* BiSb3Te6, isolated sheet: HSE06@PBE electron affinity 4.0 eV
* ZrTiC2 (R-3m), W substituting for Ti, 14.3% W: MS2 density of states within about 0.4 eV of the Fermi level 0.189 states/eV per atom
* CuSnO2 (Pm), Va_Cu^× defect (site 1 of 3), 24 atoms/cell: GGA-PBE (remark: doubtful: the average over energy may be far from the value at the Fermi level itself, and can even change the other way) density of states within about 0.4 eV of the Fermi level 0.405 states/eV per atom
* Ni2CuZn3 (P4/mmm): MACE-MPA-0 (machine-learned potential) lowest optical phonon at the zone centre (negative if imaginary) 96.78 cm⁻¹
* HInO2 (Pmn21), (100) surface, 8.2 Å film: AM05 (remark: doubtful: it includes the strain energy of another functional's geometry) surface energy 1.3 J/m²
* SnGeO4 (Pmn21), (100) surface, 9.2 Å film: rigid-ion Morse (force field) surface energy 2.2 J/m²
* YLaSb2 (R-3m): MACE-MPA-0 (machine-learned potential) elastic constant C44 44.66 GPa, Poisson's ratio (Hill average) 0.249, longitudinal speed of sound in a polycrystal 4.012 km/s, transverse speed of sound in a polycrystal 2.320 km/s, elastic Debye temperature 240.1 K
* PdPtSbBi (P3m1): BLYP (remark: doubtful: it includes the strain energy of another functional's geometry) formation energy -0.1 eV per atom
* MnSeO3 (manganese selenite) (Pnma), (100) face, 12.0 Å thick film: r²SCAN (remark: not the ground state) magnetic moment 1.0 μB per atom
* Pb2Si2GeC3 (Fmm2): r²SCAN (remark: doubtful: it includes the strain energy of another functional's geometry) formation energy 0.7 eV per atom
* LaI (lanthanum monoiodide) (P63/mmc), (11-20) face, 8.0 Å thick film: r2SCAN+rVV10 surface energy 0.8 J/m²
* CdMgS2 (P3m1), In substituting for Cd, 1 in 9: GGA-PBEsol computed widest gap near the Fermi level 1.698 eV, computed gap between filled and empty levels 0.000 eV
* GeSi9 (R3m), Va_Ge^× defect, 40 atoms/cell: LDA (remark: doubtful) net spin moment of the cell 0.000 μB
* MnAs2O6 (P-31m), Mn_i^× defect, 27 atoms/cell: GGA-PBE largest shift of a host atom 0.344 Å
* Sb3GaSe4Te2 (Cm), sheet, 1 layer: r2SCAN+D3(BJ) (remark: doubtful) ionization energy 5.0 eV
* (001)-oriented tetragonal scheelite bismuth vanadate surface (I41/a), 11.6 Å thick film: SCAN ionization energy 7.5 eV